Mo((CH3)3CN)2(N(CH3)2)2* dissociating to Mo((CH3)3CN)2(N(CH3)2)* + N(CH3)2* on Mo(321) with θ(B) = 16.2 nm⁻² (simulation cell of 1.67 nm² in the surface plane) was studied in harmonic transition-state theory on r2SCAN+rVV10//rev-vdW-DF2 (remark: the same calculation in rev-vdW-DF2 missed its lab check on clean surfaces' barriers; may be too fast, as any rise to the separated fragments isn't counted), where its log10 of the reaction probability per gas-surface collision at 300 °C equals 0.0.

Nb interstitial in a-TaC (largest-void insertion with ionic relaxation, mean of the per-site values) was studied in RPBE on r2SCAN geometries (remark: not checked against measurements; a learned potential made the glass; an estimate, as the glass settled further at some sites; the glass settled further at some sites), where its heat of solution relative to bulk Nb equals -1.27 eV.

Within r2SCAN ΔSCF on r2SCAN+rVV10 geometries, an I atom (bonded to Si) of intact adsorbed SiH2I2 on clean (10-10) surface of AlN (adsorbed at an areal density of 1.08/nm²) (remark: its lab check passed, but had no case like this; at best metastable, as a reacted form is lower) is found to have an I 3d5/2 binding energy (referenced to the vacuum level of the adsorbate-free surface, calibrated to one measured line) of 625.19 eV.

Within r2SCAN+rVV10 + harmonic transition-state theory on rescaled r2SCAN geometries and vibrations, N(i) diffusion in Re (rhenium) (P63/mmc) (least favorable direction for diffusion, contained in the (001) plane) (remark: the same calculation in r2SCAN missed its lab check on diffusivities) is found to have a log₁₀[D(100 °C)/(m² s⁻¹)] of -32.8, a log₁₀[D(400 °C)/(m² s⁻¹)] of -20.6, a log₁₀[D(800 °C)/(m² s⁻¹)] of -15.0, an apparent activation energy of the diffusion coefficient at 400 °C of 2.03 eV and a log₁₀ of the diffusivity prefactor in m²/s at 400 °C of -5.4.

Al substituting for C at an intrinsic stacking fault (ISF) on (111) in C (carbon) (Fd-3m) (net charge 0, dopant plus its carrier, as at high doping levels) was studied in r2SCAN (VASP), where its aluminum Bader net charge at the nearest site to the fault plane equals 2.3 e, its minimum Al–C separation for the site nearest the fault plane equals 1.783 Å, its off-center displacement of Al at the site closest to the fault plane equals 0.00 Å, its Q_Bader(Al), far from the fault equals 2.3 e, its shortest Al–C bond length far from the fault equals 1.770 Å and its Al off-site displacement (far from the fault plane) equals 0.01 Å.

a vacancy on the Si site near the interface of HfO2/SiO2 on Si0.75Ge0.25(001) pseudomorphic to Si (Si0.75Ge0.25 side of interface 4 (lower (001) face, against SiO2), 7.3 Å deep, coordinated by 1 Ge + 3 Si) was studied in HSE06 (remark: one site in one model; a nearby site is lower; a lower state of another sort isn't counted; includes a wider rearrangement of the stack; not converged with the cell's size; this method missed its lab check), where its 0/-1 trap level above the Si0.75Ge0.25 valence band edge equals 0.29 eV, its (0/-1) charge transition level below the CBM of Si0.75Ge0.25 equals 0.62 eV, its (0/-1) charge transition level above the VBM of amorphous HfO2 equals 3.76 eV, its conduction band minimum of amorphous HfO2 minus the (0/-1) charge transition level equals 1.79 eV, its (0/-1) charge transition level above the VBM of amorphous SiO2 equals 4.33 eV and its conduction band minimum of amorphous SiO2 minus the (0/-1) charge transition level equals 3.14 eV.

Within RPBE on r2SCAN geometries, vacancy-mediated Zn diffusion in ZrB2 (zirconium diboride) (P6/mmm) (substituting for Zr, as a complex with a vacant Zr site) (remark: the same calculation in r2SCAN missed its lab check; may not be converged with the cell's size) is found to have a Q at fixed vacancy concentration of 4.49 eV.

A C atom (bonded to O, and to Zr of the surface) of intact adsorbed CO on hydroxylated m-ZrO2(-111) slab with 4.5 bridge-bonded OH per nm² of surface (adsorbed at an areal density of 0.75/nm²) was studied in r2SCAN ΔSCF on r2SCAN+rVV10 geometries (remark: not checked against measurements; less sure, as electrons probably drifted into a level that the hole pulls down), where its chemical shift ΔE_b of the carbon 1s binding energy relative to carbon bonded to oxygen in CO vapour equals -3.15 eV and its final-state effect on the C 1s core-electron binding energy shift from C bonded to O in gaseous CO equals -3.78 eV.

OH⁻-mediated Al–N bond scission in the AlN model cluster AlF2(H2O)-NHAl(OH)2(H2O) in water (hydrolytic pathway, 1 M etchant, 3 added explicit waters) was studied in r2SCAN-D4/SMD//B3LYP-D4 (remark: this method missed its lab check; includes the metal's uptake of water; the metal may hold too few waters; forms with a further bridge, which can be much lower, were left out), where its ΔG of the reactant complex vs. separated reactants (25 °C) equals -58.1 kJ mol⁻¹, its ΔG_TS relative to the free reactants for Al–N bond scission at 25 °C equals -18.9 kJ mol⁻¹ and its product-complex free energy at 25 °C, referenced to the free reactants equals -96.3 kJ mol⁻¹.

An O atom (neighbours Ga at 1.80 Å (which has 5 O), Zn at 2.03 Å (5 O), In at 2.11 Å (6 O)) in In-Ga-Zn oxide (amorphous, 3:2:1 metal atomic ratio) (melt-quench model no. 2, without defects, 1 eV smearing, energy calibration from the experimental ZnO peak position) was studied in LAK with a full core hole on r2SCAN geometries (remark: such values missed their lab check; a learned potential made the glass), where its O K-edge onset energy (σ = 0.25 Mb) equals 531.85 eV, its centre of gravity of the oxygen K-edge X-ray absorption spectrum over 528–548 eV equals 538.68 eV, its O K-edge XAS peak position (1st of 3 peaks) equals 534.2 eV, its absorption peak position E_peak at the O K edge (peak 2 of 3) equals 540.5 eV and its O K-edge absorption peak energy (3rd of 3 peaks) equals 543.3 eV.

Within r2SCAN+rVV10, an oxygen vacancy close to the interface between amorphous SiO2 and (-201) β-Ga2O3 (5.1 Å into the amorphous SiO2 from interface 1, total charge 0, reaction: Si-Si + H2O → Si-OH + H-Si) (remark: one path at one site in one model; an end point may not be fully relaxed; not checked against measurements) is found to have a forward barrier height of 1.25 eV.

Within LAK on r2SCAN geometries, an O atom (bonded to 2 In and 1 Ga; 3.18 Å from the defect) at an O vacancy (charge 0; the missing O was bonded to 4 In; nearest metals In at 2.0 Å, In at 2.1 Å, In at 2.5 Å, In at 2.7 Å and Ga at 3.4 Å) in In-Ga-Zn oxide (amorphous, 4:1:1 metal atomic ratio) (remark: such values missed their lab check; a learned potential made the glass) is found to have a C_Q(¹⁷O) of 5.07 MHz.

polar orthorhombic (Pca21) HfO2 with Ho on 18.8% of the cation sites and compensating vacancies on 4.69% of the O sites (stress-free, one quasi-random Hf26Ho6O61 cell) was studied in PBEsol (remark: not checked against measurements; the polar phase is strongly distorted), where its mean electronic dielectric constant equals 4.95.

Within r2SCAN on r2SCAN+rVV10 geometries, a surface O atom (bonded to 3 Zn, and to Zr of the adsorbate; 0.3 Å above the adsorbate-free surface's top heavy atom) beside the adsorbed product of the step Zr(NMe2)4 → Zr(NMe2)3* + NMe2* on pristine (10-10)-oriented slab of wurtzite-phase ZnO (adsorbed at an areal density of 0.75/nm²) (remark: the product may have lower forms) is found to have an atoms-in-molecules (AIM) charge on O in the ground state of -1.29 e and a final-state Bader charge of O, including the core-hole charge of -0.82 e.

Ir migration by the vacancy mechanism in NbSi2 (P6222) (on Nb's site, paired with a vacancy of Nb) was studied in PBEsol on r2SCAN geometries (remark: the same calculation in r2SCAN missed its lab check; an upper bound), where its Q at fixed vacancy concentration equals 4.65 eV.

Within r2SCAN, ruthenium at the Σ7 (321)[-111] symmetric tilt grain boundary in fcc copper (solute coverage of one atom per 0.96 nm²) (remark: only its sign was checked against measurements) is found to have a change in Griffith work of interfacial separation per solute atom (Rice-Wang, negative if embrittling), solute at the energetically preferred site on either fracture surface of 0.11 eV and a ΔW_sep per unit area with the solute on its preferred fracture surface, at the most stable site of 0.02 J/m2.

Within HSE06 on r2SCAN geometries, Be on Ga's site at the Sb core of the 30° Shockley partial in GaSb (F-43m) (Burgers vector 1/6⟨112⟩, line along ⟨110⟩, glide plane (111), core structure: glide set, with its core atoms paired along the line, one defect per 17.3 Å of line) (remark: the same calculation in r2SCAN missed its lab check in Si; includes the potential of a charged line, which depends on the cell; an electronic state is unsure) is found to have a segregation energy to the dislocation with E_F at VBM + 0.1 eV, sign chosen so that positive means attraction of 0.20 eV and a segregation energy to the dislocation with E_F at VBM + 0.65 eV, sign chosen so that positive means attraction of 0.20 eV.

Within harmonic transition-state theory on optB88-vdW//rev-vdW-DF2, the reaction CH3N(CH3)CH2C(CH3)O* → CH3CCH2N(CH3)CH3* + O* on Al-terminated NiAl(100) (remark: the same calculation in rev-vdW-DF2 missed its lab check on barriers) is found to have a 200 °C forward rate constant, log10(k/s⁻¹) of 6.4, a 300 °C forward rate constant, log10(k/s⁻¹) of 7.6, a 400 °C forward rate constant, log10(k/s⁻¹) of 8.5, a log10 of the reverse rate constant in s⁻¹ at 300 °C, per site at unit coverages of -3.1 and a log10 of the reaction probability per gas-surface collision at 300 °C of 0.0.

wurtzite ZnO with Na on 4.17% of the cation sites and Ga on 4.17% of the cation sites (stress-free, one quasi-random Zn44Na2Ga2O48 cell, lowest unconstrained path found for polarization reversal in 48 formula units) was studied in r2SCAN+rVV10 (remark: not checked against measurements), where its ferroelectric switching barrier equals 59.1 meV per formula unit.

Within harmonic transition-state theory on r2SCAN+rVV10//rev-vdW-DF2, the reaction SiH4* → SiH3* + H* on Si-terminated tetragonal MoSi2(112) precovered with 8.1 Cl per nm² (1.24 nm² cell) (remark: the same calculation in rev-vdW-DF2 missed its lab check on clean surfaces' barriers; the surface itself rearranges; the layer has a lower arrangement that the search missed; the layer rearranges into a higher form than its reference, and a lower one may exist; may include a further rebuilding of the surface; a lower path, on which other bonds change too, may exist) is found to have a 200 °C forward rate constant, log10(k/s⁻¹) of -0.9, a 300 °C forward rate constant, log10(k/s⁻¹) of 1.2 and a 400 °C forward rate constant, log10(k/s⁻¹) of 2.6.

A surface Hf atom (bonded to 6 O, and to Cl of the adsorbate; 1.5 Å below the adsorbate-free surface's top heavy atom) beside intact adsorbed SiCl2 on hydroxylated monoclinic HfO2(-111), with 2.3 terminal OH and 2.3 bridging OH per nm² (coverage 0.76 per nm²) was studied in PBEsol ΔSCF on r2SCAN+rVV10 geometries (remark: its lab check passed, but had no case like this; at best metastable, as a reacted form is lower; less sure, as electrons probably drifted into a level that the hole pulls down; less sure for a transition metal in a compound), where its Hf 4f7/2 chemical shift referenced to the substrate's own Hf 4f7/2 line equals 0.20 eV.

thermal ALD of Ir on Ir(111) using sequential pulses of CpIr(cod), O2 and H2 (doses: 10 Pa for 2 s then 100 Pa for 10 s then 100 Pa for 10 s, with 5 s purges, cod: 1,5-cyclooctadiene) was studied in a mean-field microkinetic model on optB88-vdW//rev-vdW-DF2 (worse than guessing on published processes) (remark: this model missed its lab check; the model has no sink for the precursor's carbon, so any that stays limits growth; self-limited growth), where its net Ir gain per ALD cycle at a substrate temperature of 300 °C equals 0.93 atoms/nm².

Within B3LYP-D4/C-PCM, HF attack on a Si(OH)2F-OSiH3 cluster representing SiO2 with Si–O bond rupture in aqueous medium (6 additional explicit water molecules, 1 M etchant, associative mechanism) (remark: this method missed its lab check) is found to have a rise in G at 25 °C evaluated between the same two points as the ωB97M-V barrier of 43.8 kJ mol⁻¹.

An atomic O adsorbate on the (111)-oriented surface of Co (cobalt) (Fm-3m) (hcp-hollow adsorption of O at a close-packed step (type B, triangular microfacet), binding to 1 Co in the edge row and 2 in the terrace, O–O spacing 7.3 Å along the step, unreconstructed vicinal (332) with 11.3 Å terraces) was studied in PBEsol, where its magnetic moment on the O atom equals 0.1 μB.